Crystal, Method, Remark, Change in threshold voltage [V], Thickness added by the inserted layer [Å], Formation energy E_f per cation (crystalline oxide reference) [eV]
"amorphous SiO2/HfO2 with a mixed-oxide dipole layer (75% Zr, 25% Al)", r2SCAN meta-GGA, a learned potential made the glass, -0.049, 2.48, 0.452
"SiO2/HfO2 (amorphous, dipole layer: Ac oxide)", r2SCAN meta-GGA, a learned potential made the glass, -0.705, 3.35, -0.646
"amorphous SiO2/HfO2 with a mixed-oxide dipole layer (75% Al, 25% Nb)", r2SCAN meta-GGA, a learned potential made the glass, 0.291, 2.31, 0.300
"amorphous SiO2/HfO2 with a mixed-oxide dipole layer (75% Ti, 25% Y)", r2SCAN meta-GGA, a learned potential made the glass, -0.105, 2.47, 0.044